Relaxed structures from a DFT study of randomly placed interstitial O atoms in TiSi2 (Cmcm); 12.1 per 100 lattice sites, begun on the site that a later DFT search found

They can include metastable forms, forms that only their symmetry keeps from distorting, and reference structures, such as a clean host or a free molecule. Many lattices were held, and may come from another functional. Learned potentials proposed many of the starting structures, and made any amorphous part.

A periodic cell (24 O, 132 Si and 66 Ti atoms), relaxed in PBEsol with the lattice free:
222
Lattice="1.76 -6.8919 -11.1561 14.3073 0.0668 3.7141 -0.0513 -13.6989 7.3764" pbc="T T T"
Si 5.416 -10.227 -8.355
Si 3.48 -7.483 -8.399
Si 10.657 -7.735 -8.333
Si 7.102 -7.619 -8.343
Ti 1.645 -5.443 -8.175
Ti 12.458 -8.29 -6.657
Ti 5.246 -8.18 -6.671
O 7.634 -11.831 -6.553
Si 3.624 -10.247 -6.616
Si 7.202 -10.148 -6.611
Si 1.724 -12.994 -6.536
Si 5.296 -13.013 -6.526
Si 10.644 -10.276 -6.515
Ti 8.879 -8.279 -6.455
Si 14.251 -6.311 -6.526
Si 10.688 -6.085 -6.524
Si 3.469 -5.958 -6.504
Si 7.058 -6.078 -6.425
Ti 1.76 -8.254 -6.3
Si 1.776 -10.682 -5.237
Si 5.399 -10.497 -4.883
Si 15.959 -10.488 -4.932
Si 12.533 -10.447 -4.867
Ti 12.485 -5.452 -4.878
Ti 1.572 -5.525 -4.835
Ti 5.263 -5.44 -4.771
O 7.716 -15.504 -4.67
Si 9.042 -14.411 -4.729
Ti 3.579 -12.315 -4.67
Ti 14.22 -12.307 -4.735
Ti 10.715 -12.224 -4.68
Si 10.657 -7.609 -4.656
Si 3.604 -17.04 -4.555
Si 1.752 -14.505 -4.622
Si 5.328 -14.429 -4.573
Si 8.905 -10.224 -4.59
O 5.64 -8.801 -4.643
O 13.046 -8.794 -4.633
O 15.599 -8.834 -4.583
Si 7.067 -7.642 -4.606
Si 14.327 -7.604 -4.581
Si 3.547 -7.418 -4.626
Ti 8.912 -5.444 -4.616
Ti 7.107 -12.299 -4.503
O 1.38 -9.29 -4.396
Si 3.424 -19.714 -2.859
O 2.004 -18.614 -2.852
Ti 10.738 -15.051 -2.938
Ti 14.255 -15.116 -2.862
Si 1.816 -12.877 -2.867
Si 12.439 -12.915 -2.914
Si 10.71 -10.258 -2.873
Si 14.083 -6.044 -2.864
O 2.082 -4.825 -2.942
Si 6.83 -19.746 -2.765
Si 8.882 -17.166 -2.828
Si 12.444 -17.14 -2.815
Si 8.885 -12.991 -2.821
Si 5.313 -12.87 -2.75
Si 14.109 -10.479 -2.773
Si 3.578 -10.338 -2.799
Si 7.128 -10.313 -2.763
Ti 8.888 -8.271 -2.832
Si 10.621 -6.169 -2.772
Si 3.476 -6.012 -2.78
Si 7.107 -6.036 -2.822
O 12.691 -4.859 -2.828
O 5.802 -4.803 -2.831
Si 8.885 -3.544 -2.779
O 8.293 -18.842 -2.736
Si 5.293 -17.15 -2.664
Ti 3.567 -15.129 -2.721
Ti 1.834 -8.198 -2.737
Ti 12.39 -8.208 -2.687
Si 1.789 -16.897 -2.646
Ti 7.101 -15.156 -2.62
Ti 5.33 -8.223 -2.634
Si 1.841 -3.16 -2.607
Si 5.487 -3.126 -2.605
Ti 14.182 -12.478 -1.166
Ti 10.682 -12.346 -1.172
Si 12.532 -14.504 -1.075
Si 8.892 -10.246 -1.089
Ti 12.504 -19.131 -0.966
Si 10.581 -17.449 -1.031
Si 14.209 -17.065 -0.952
O 10.218 -15.746 -1.009
Si 1.729 -14.464 -0.986
Ti 3.502 -12.342 -0.995
Ti 7.12 -12.283 -0.978
Si 5.323 -10.322 -1.043
Si 12.414 -10.326 -1.045
Si 1.82 -10.189 -1.049
Si 7.174 -7.597 -0.986
Si 14.155 -7.5 -1.011
Ti 1.65 -5.513 -1.009
Ti 5.212 -19.126 -0.866
Si 5.308 -14.517 -0.933
Si 8.911 -14.482 -0.943
Si 3.537 -7.553 -0.947
Si 10.593 -7.649 -0.917
Ti 8.896 -5.405 -0.928
Si 10.683 -3.396 -0.886
Si 3.654 -3.299 -0.937
Si 14.293 -3.32 -0.894
O 7.673 -1.822 -0.934
Ti 8.792 -19.246 -0.764
Si 3.515 -17.073 -0.827
Si 7.035 -17.102 -0.821
Ti 5.29 -5.446 -0.844
Ti 12.41 -5.447 -0.782
Si 7.216 -3.494 -0.774
O 14.812 -11.588 0.597
Si 3.466 -10.374 0.676
Ti 5.38 -8.262 0.696
Ti 12.423 -8.332 0.719
Ti 1.764 -8.206 0.73
Ti 10.757 -15.05 0.842
Si 12.441 -13.056 0.802
Si 1.66 -12.865 0.843
Si 5.3 -12.895 0.809
Si 7.191 -10.262 0.776
Si 8.793 -17.261 0.901
Si 5.314 -17.066 0.943
Si 12.443 -17.106 0.862
Ti 3.546 -15.081 0.875
Ti 7.091 -15.083 0.882
Ti 14.287 -15.073 0.864
Si 8.906 -12.92 0.851
O 10.295 -11.817 0.88
Si 10.579 -10.103 0.872
Ti 8.89 -8.253 0.93
Si 14.144 -6.21 0.947
Si 3.506 -6.028 0.903
Si 7.15 -6.03 0.866
Si 10.624 -6.017 0.922
O 2.139 -4.855 0.886
Si 12.479 -3.416 0.922
Si 5.356 -3.341 0.912
Ti 3.586 -1.393 0.936
Si 1.716 -17.107 0.955
Si 8.977 -3.454 0.998
Si 1.844 -3.159 1.019
Ti 10.713 -1.44 0.986
Si 14.331 -10.037 1.108
Ti 7.145 -1.352 1.073
Si 5.271 -10.416 2.285
Ti 3.49 -12.32 2.54
Si 12.413 -10.536 2.485
Si 1.73 -14.54 2.636
Ti 14.223 -12.333 2.584
Ti 7.092 -12.241 2.566
Ti 5.342 -5.384 2.574
Si 10.603 -17.323 2.719
Si 3.58 -17.026 2.667
Si 7.148 -17.033 2.669
Si 14.244 -17.016 2.686
O 10.205 -15.628 2.731
Si 5.315 -14.397 2.72
Si 8.891 -14.427 2.657
Si 12.527 -14.437 2.729
O 4.792 -8.78 2.673
O 2.371 -8.592 2.743
Si 3.64 -7.45 2.692
Ti 12.442 -5.443 2.705
Si 14.281 -3.385 2.696
Si 7.188 -3.318 2.721
Si 12.497 -0.894 2.729
Si 8.921 -10.235 2.791
Si 14.209 -7.732 2.781
Si 7.159 -7.453 2.778
Si 10.664 -7.533 2.763
Ti 8.916 -5.405 2.779
Si 10.676 -3.418 2.763
O 12.843 -8.899 2.871
Ti 1.744 -5.368 2.937
Ti 10.661 -12.283 2.99
Si 2.013 -10.291 2.951
Si 6.995 -9.985 4.149
Ti 7.145 -15.056 4.4
Si 12.485 -3.509 4.425
Ti 14.286 -1.434 4.443
Ti 3.569 -15.11 4.528
Si 1.782 -13.084 4.521
Si 5.365 -12.863 4.536
O 14.577 -11.547 4.54
Si 14.184 -6.116 4.526
Si 12.491 -16.856 4.599
Ti 14.282 -15.074 4.557
Si 8.944 -13.089 4.645
Si 12.402 -13.018 4.645
O 4.085 -11.696 4.586
O 6.66 -11.639 4.64
Ti 8.976 -8.259 4.611
Ti 5.378 -8.061 4.581
Si 10.693 -6.016 4.613
Ti 10.693 -15.132 4.733
Si 10.691 -10.255 4.683
Si 7.251 -5.994 4.663
Ti 1.815 -8.168 4.812
Ti 12.449 -8.15 4.811
Si 3.691 -10.037 5.021
Si 0.043 -9.942 4.955
Si 14.415 -9.95 5.237
Si 5.299 -14.241 6.435
Si 12.451 -14.591 6.475
Si 1.752 -14.463 6.464
Si 9.018 -14.505 6.527
Ti 14.139 -12.441 6.452
Ti 7.221 -12.331 6.5
Ti 10.722 -12.254 6.485
Si 8.904 -10.243 6.491
Si 12.385 -10.224 6.485
Si 10.693 -7.63 6.456
Si 14.277 -7.467 6.473
Ti 3.43 -12.282 6.589
Si 5.308 -10.235 6.757
O 14.402 -11.482 8.191
Ti 14.252 -15.08 8.263
Si 8.969 -12.995 8.349
Si 12.363 -13.035 8.308
Ti 14.212 -12.365 10.027

A periodic cell (24 O, 132 Si and 66 Ti atoms), relaxed in PBEsol with the lattice free:
222
Lattice="1.7566 -6.8937 -11.1556 14.3087 0.0654 3.7194 -0.0469 -13.6993 7.3747" pbc="T T T"
Si 5.409 -10.231 -8.355
Si 3.468 -7.499 -8.4
Si 10.652 -7.735 -8.323
Si 7.097 -7.623 -8.338
Ti 1.651 -5.449 -8.181
Ti 5.242 -8.186 -6.668
O 7.616 -11.832 -6.552
Si 3.632 -10.238 -6.589
Si 7.193 -10.144 -6.604
Ti 12.455 -8.288 -6.639
Si 1.725 -13.024 -6.541
Si 5.302 -13.028 -6.525
Si 10.641 -10.273 -6.506
Si 14.249 -6.312 -6.507
Si 10.682 -6.085 -6.515
Si 3.455 -5.997 -6.5
Ti 8.872 -8.282 -6.449
Si 7.052 -6.077 -6.416
Ti 1.706 -8.284 -6.237
Si 1.792 -10.747 -5.254
Si 5.401 -10.504 -4.855
Si 15.961 -10.492 -4.915
Si 12.53 -10.448 -4.851
Ti 12.477 -5.454 -4.868
Ti 1.583 -5.503 -4.834
Ti 5.246 -5.454 -4.767
O 7.731 -15.519 -4.682
Si 9.047 -14.42 -4.73
Ti 3.602 -12.344 -4.661
Ti 14.223 -12.309 -4.738
Ti 10.71 -12.229 -4.678
Si 10.654 -7.617 -4.652
Si 3.611 -17.045 -4.561
Si 1.763 -14.526 -4.623
Si 5.345 -14.454 -4.573
Si 8.906 -10.227 -4.587
O 5.626 -8.801 -4.634
O 13.051 -8.796 -4.616
O 15.61 -8.84 -4.551
Si 7.058 -7.644 -4.601
Si 14.336 -7.614 -4.555
Si 3.527 -7.451 -4.62
Ti 8.907 -5.444 -4.612
Ti 7.114 -12.306 -4.497
O 1.242 -9.486 -4.234
Si 3.435 -19.713 -2.854
O 2.017 -18.613 -2.852
Ti 10.743 -15.058 -2.934
Ti 14.254 -15.127 -2.87
Si 1.825 -12.881 -2.879
Si 12.443 -12.926 -2.917
Si 10.71 -10.258 -2.875
Si 14.09 -6.017 -2.87
O 2.082 -4.818 -2.934
Si 6.835 -19.749 -2.758
Si 8.888 -17.167 -2.831
Si 12.447 -17.147 -2.818
Si 8.89 -13.001 -2.816
Si 14.116 -10.482 -2.761
Si 3.587 -10.344 -2.78
Si 7.138 -10.316 -2.756
Ti 8.887 -8.271 -2.831
Si 10.619 -6.16 -2.774
Si 3.476 -6.013 -2.779
Si 7.102 -6.034 -2.818
O 12.7 -4.852 -2.817
O 5.8 -4.8 -2.832
Si 8.881 -3.539 -2.777
O 8.294 -18.84 -2.73
Si 5.296 -17.162 -2.664
Si 1.795 -16.895 -2.654
Ti 3.579 -15.14 -2.719
Si 5.329 -12.887 -2.748
Ti 1.872 -8.168 -2.736
Ti 12.389 -8.199 -2.677
Ti 7.111 -15.166 -2.621
Ti 5.34 -8.226 -2.621
Si 1.837 -3.154 -2.606
Si 5.486 -3.124 -2.606
Ti 14.186 -12.503 -1.163
Ti 10.69 -12.346 -1.169
Si 12.536 -14.515 -1.074
Si 1.74 -10.179 -1.075
Si 8.901 -10.246 -1.08
Ti 12.506 -19.132 -0.956
Si 10.583 -17.454 -1.031
O 10.224 -15.752 -1.004
Si 1.735 -14.461 -0.993
Ti 3.507 -12.352 -1.002
Ti 7.129 -12.285 -0.971
Si 5.33 -10.329 -1.036
Si 12.412 -10.322 -1.038
Si 7.18 -7.597 -0.982
Si 14.114 -7.417 -0.99
Ti 1.654 -5.508 -1.006
Ti 5.211 -19.135 -0.858
Si 14.21 -17.065 -0.948
Si 5.319 -14.526 -0.93
Si 8.918 -14.488 -0.935
Si 3.547 -7.556 -0.941
Si 10.583 -7.631 -0.916
Ti 8.894 -5.397 -0.924
Si 10.675 -3.381 -0.88
Si 3.653 -3.3 -0.933
Si 14.294 -3.31 -0.883
O 7.674 -1.816 -0.93
Ti 8.792 -19.251 -0.758
Si 3.523 -17.079 -0.827
Si 7.035 -17.109 -0.819
Ti 5.286 -5.447 -0.842
Ti 12.401 -5.423 -0.769
Si 7.214 -3.489 -0.774
O 14.802 -11.616 0.614
Si 3.444 -10.373 0.645
Ti 5.385 -8.263 0.699
Ti 12.4 -8.301 0.73
Ti 1.755 -8.214 0.718
Ti 10.765 -15.048 0.844
Si 12.447 -13.053 0.796
Si 1.668 -12.871 0.841
Si 5.304 -12.897 0.807
Si 7.194 -10.258 0.782
Si 14.387 -9.963 0.804
Si 8.796 -17.262 0.903
Si 1.72 -17.099 0.946
Si 5.316 -17.072 0.949
Si 12.447 -17.107 0.868
Ti 3.554 -15.083 0.872
Ti 7.097 -15.087 0.886
Ti 14.292 -15.075 0.867
Si 8.915 -12.918 0.857
O 10.308 -11.816 0.885
Si 10.585 -10.102 0.886
Ti 8.893 -8.252 0.934
Si 3.496 -6.027 0.903
Si 7.149 -6.024 0.867
Si 10.618 -5.997 0.931
O 2.125 -4.861 0.899
Si 12.474 -3.403 0.937
Si 5.355 -3.339 0.915
Ti 3.587 -1.393 0.937
Si 14.138 -6.167 0.98
Si 8.972 -3.447 1.009
Si 1.843 -3.161 1.023
Ti 10.711 -1.43 0.999
Ti 7.144 -1.349 1.079
Si 5.256 -10.419 2.269
Si 12.492 -10.531 2.426
Ti 3.493 -12.325 2.534
Si 1.734 -14.547 2.634
Ti 14.246 -12.322 2.578
Ti 7.094 -12.24 2.567
Ti 5.337 -5.389 2.57
Si 10.605 -17.324 2.721
Si 3.576 -17.033 2.665
Si 7.152 -17.036 2.673
Si 14.25 -17.016 2.688
O 10.22 -15.628 2.736
Si 5.318 -14.399 2.721
Si 8.902 -14.428 2.661
Si 12.536 -14.42 2.731
O 4.783 -8.783 2.661
O 2.36 -8.601 2.735
Si 14.232 -7.771 2.748
Si 3.629 -7.457 2.691
Ti 12.433 -5.431 2.723
Si 14.281 -3.378 2.711
Si 7.184 -3.317 2.729
Si 12.499 -0.888 2.746
Si 8.928 -10.241 2.796
O 12.859 -8.893 2.836
Si 7.16 -7.455 2.776
Si 10.657 -7.521 2.764
Ti 8.91 -5.4 2.787
Si 10.674 -3.409 2.778
Si 2.013 -10.3 2.936
Ti 10.678 -12.27 2.99
Ti 1.747 -5.36 2.957
Si 6.992 -9.98 4.131
Ti 7.152 -15.053 4.4
Si 12.486 -3.498 4.442
Ti 3.574 -15.112 4.529
Si 1.793 -13.093 4.522
Si 5.378 -12.862 4.538
Si 14.182 -6.142 4.508
Ti 14.289 -1.429 4.465
Si 12.493 -16.847 4.621
Ti 14.286 -15.074 4.555
Si 8.95 -13.082 4.642
O 4.089 -11.706 4.583
O 6.662 -11.627 4.642
O 14.58 -11.571 4.552
Ti 8.98 -8.262 4.609
Ti 5.379 -8.066 4.571
Si 10.689 -6.01 4.622
Ti 10.698 -15.122 4.736
Si 12.413 -13.01 4.651
Si 10.698 -10.259 4.677
Si 7.24 -5.998 4.663
Ti 1.825 -8.174 4.806
Ti 12.448 -8.163 4.786
Si 0.048 -9.943 4.949
Si 3.701 -10.044 5.01
Si 14.416 -9.966 5.218
Si 5.305 -14.241 6.438
Si 12.457 -14.586 6.482
Si 1.755 -14.463 6.471
Si 9.022 -14.499 6.532
Ti 14.151 -12.446 6.466
Ti 7.224 -12.329 6.501
Ti 10.728 -12.257 6.487
Si 8.912 -10.243 6.487
Si 12.391 -10.231 6.478
Si 10.699 -7.64 6.451
Si 14.273 -7.479 6.459
Ti 3.441 -12.282 6.591
Si 5.31 -10.239 6.759
O 14.394 -11.483 8.201
Ti 14.255 -15.077 8.274
Si 12.368 -13.032 8.318
Si 8.971 -12.989 8.357
Ti 14.221 -12.362 10.037

A periodic cell (24 O, 132 Si and 66 Ti atoms), relaxed in PBEsol with the lattice free:
222
Lattice="-8.8155 6.7596 7.4438 3.5418 13.6927 -3.8702 -10.6381 0.0783 -11.3133" pbc="T T T"
Ti -7.161 12.288 -14.239
Si -7.09 10.342 -12.399
Si -5.386 13.007 -12.384
Ti -8.816 8.279 -12.27
Si -8.854 12.747 -12.286
O -9.166 4.772 -12.1
Si -5.189 10.666 -10.867
Si -10.676 17.1 -10.569
O -10.207 2.184 -10.534
Si -10.591 7.613 -10.455
Si -8.805 10.25 -10.486
Ti -7.109 12.259 -10.477
Si -8.868 14.298 -10.486
Si -5.497 14.515 -10.496
Si -7.067 7.511 -10.368
Ti -10.618 12.241 -10.413
Ti -3.528 12.429 -10.43
Si -12.37 14.507 -10.414
Ti -8.806 5.581 -10.217
Si -10.599 3.714 -9.853
Ti -10.774 1.279 -8.704
Ti -12.354 8.242 -8.664
Ti -8.787 8.277 -8.719
Si -10.614 10.29 -8.687
Si -7.026 10.31 -8.652
Si -3.482 10.54 -8.745
Si -5.371 12.951 -8.683
Ti -14.157 15.105 -8.654
Ti -10.59 15.081 -8.733
Si -12.418 17.116 -8.736
Si -6.9 5.856 -8.553
Si -8.834 12.826 -8.603
Si -12.369 12.923 -8.601
Si -1.813 12.97 -8.594
Ti -7.141 15.065 -8.587
Si -12.55 3.425 -8.543
Si -8.638 3.541 -8.486
Si -10.574 6.175 -8.479
Ti -5.263 8.187 -8.529
Ti -7.28 1.292 -8.237
Si -10.63 17.105 -7.074
Si -8.806 10.522 -6.964
Si -5.179 10.529 -7.035
Si -12.43 10.556 -6.981
Ti -12.32 19.12 -7.017
Si -15.894 10.263 -6.867
Si -1.97 10.485 -6.863
Ti -3.593 12.47 -6.905
Si -8.885 14.481 -6.882
Si -5.311 14.545 -6.91
Si -12.359 14.6 -6.881
Si -1.853 14.69 -6.886
Si -14.127 17.164 -6.851
O -10.427 2.014 -6.774
Ti -12.435 5.382 -6.758
Si -6.984 7.37 -6.762
Si -14.135 7.668 -6.76
Ti -14.174 12.339 -6.797
Ti -10.589 12.282 -6.77
Ti -0.125 12.426 -6.755
Si -15.94 14.646 -6.826
Ti -15.962 5.394 -6.65
Ti -8.721 5.418 -6.678
Si -10.484 7.739 -6.681
O -2.103 8.705 -6.704
O -9.007 8.826 -6.662
Ti -7.005 12.29 -6.712
Si -10.56 3.722 -6.623
Si -3.443 7.546 -6.562
O -12.827 8.913 -6.626
O -4.67 8.926 -6.59
Si -7.05 3.382 -6.512
Ti -5.126 5.37 -6.492
Si -8.861 17.103 -5.489
Si -17.691 9.96 -5.311
Ti -7.073 15.179 -5.314
Ti -3.675 15.278 -5.155
Ti -15.953 8.151 -5.056
Ti -14.108 15.166 -5.129
Ti -10.619 15.156 -5.104
Si -12.211 17.164 -5.118
Si -14.144 6.062 -4.991
Si -10.518 6.081 -4.993
Si -10.515 10.34 -4.964
Si -14.326 10.435 -4.962
Si -12.361 13.077 -4.991
Si -15.801 13.174 -4.977
Si -1.957 13.404 -4.954
O -11.581 18.841 -4.99
Ti -7.133 1.417 -4.878
Si -12.386 3.435 -4.908
Si -6.984 10.338 -4.903
Si -8.735 13.081 -4.89
Si -8.807 3.449 -4.81
Si -5.205 3.413 -4.756
Si -17.753 6.033 -4.763
Si -6.955 5.965 -4.805
Ti -5.352 8.11 -4.806
Si 1.593 12.822 -4.803
Si -5.225 13.129 -4.811
Ti -12.306 8.184 -4.74
Ti -8.604 8.171 -4.688
Si -3.203 10.45 -4.688
O 0.105 11.746 -4.686
Si -3.532 6.157 -4.584
Si -0.054 10.035 -4.485
Ti -1.79 8.193 -4.405
O -2.46 11.95 -4.267
O -9.349 18.011 -4.06
O -15.379 11.06 -3.655
O -7.564 16.117 -3.599
Si -12.336 10.622 -3.545
Ti -12.332 5.493 -3.292
Si -5.186 10.557 -3.303
Ti -10.566 12.363 -3.276
Ti -8.768 5.463 -3.171
Si -8.747 10.342 -3.182
Si -12.36 14.638 -3.158
Si -7.044 3.428 -3.059
Si -10.567 3.536 -3.116
Si -10.447 7.499 -3.094
Ti -13.954 12.496 -3.104
Si -8.677 14.749 -3.142
O -13.806 15.754 -3.067
Si -10.624 17.04 -3.113
Si -14.298 7.47 -3.042
Si -16.184 9.685 -3.023
O -3.946 15.549 -2.973
O -0.426 15.535 -2.951
Si -6.997 7.415 -2.878
Si -17.581 7.588 -2.944
Ti -7.051 12.326 -2.947
Si 1.609 14.148 -2.913
Si -3.528 3.452 -2.841
Ti -5.322 5.425 -2.837
O -5.005 8.885 -2.833
O -12.417 9.107 -2.84
Si 1.76 10.13 -2.798
Ti -1.75 5.423 -2.726
Si 0.009 7.547 -2.684
Si -3.635 7.66 -2.714
Si -1.659 14.223 -2.684
Si -5.28 14.366 -2.738
Ti -0.038 12.093 -2.565
Si -1.793 10.06 -2.539
Ti -3.454 12.186 -2.496
Ti -8.667 19.151 -2.534
Si -7.053 17.071 -2.301
O -14.784 9.072 -2.113
Ti -10.538 15.216 -1.479
Ti -8.774 8.364 -1.381
Si -8.906 3.66 -1.312
Si -10.459 10.596 -1.323
Ti -3.629 1.469 -1.152
Si -13.561 5.883 -1.17
Ti -12.116 8.048 -1.187
O -14.384 11.425 -1.229
Si -12.145 13.115 -1.161
Si -5.42 3.505 -1.079
Si -10.365 6.193 -1.133
Si -6.997 10.261 -1.056
Si -1.786 3.416 -0.95
Si -7.327 5.922 -0.981
Si -9.545 12.92 -1.013
O -7.828 12.851 -1.01
Si -1.85 17.058 -0.992
Si 0.043 5.883 -0.901
Si -3.614 6.018 -0.928
Si 0.02 10.121 -0.874
Si -5.241 12.815 -0.897
Ti 0.044 14.912 -0.869
Si -8.886 17.092 -0.884
Ti -5.435 8.101 -0.764
Ti -1.834 8.139 -0.84
Si -3.573 10.214 -0.808
Si -1.72 12.771 -0.812
Ti -7.177 14.838 -0.784
Ti -3.463 14.944 -0.836
Si -5.242 16.98 -0.811
Si -14.106 9.823 -0.602
O -10.107 4.69 -0.33
Si -12.041 10.343 0.505
Si -7.273 3.55 0.586
Si -8.884 10.413 0.577
Si -14.057 7.41 0.721
Si -3.653 3.545 0.781
O -11.637 8.674 0.767
O -9.129 8.703 0.77
Ti -1.764 5.359 0.939
Si -3.592 7.588 0.943
Si -5.397 10.209 0.871
Si -1.769 10.194 0.882
Ti -7.082 12.222 0.932
Ti -3.52 12.221 0.947
Si -5.313 14.425 0.901
Si -7.1 16.957 0.867
Si -3.517 17.012 0.875
Ti -5.342 18.996 0.918
Ti -5.383 5.318 0.958
Si -7.165 7.337 0.975
Si -10.4 7.431 0.986
Si -9.055 14.275 1.013
Ti -10.568 12.168 1.218
Ti -8.893 5.296 1.321
Si -3.573 10.243 2.607
Ti -5.326 8.164 2.733
Si -7.117 10.21 2.705
Si -5.302 12.84 2.737
Ti -7.126 14.98 2.718
Si -5.331 17.016 2.723
Si -3.556 5.99 2.77
Ti -12.307 8.154 2.82
Si -7.052 5.847 2.895
Ti -8.801 8.105 2.946
Si -10.614 10.242 2.882
Si -8.787 12.757 2.885
Si -10.554 6.102 2.974
Si -7.07 7.449 4.613
Si -8.916 10.15 4.567
Ti -7.01 12.194 4.568
Si -10.635 7.609 4.72
Ti -8.85 8.1 6.367
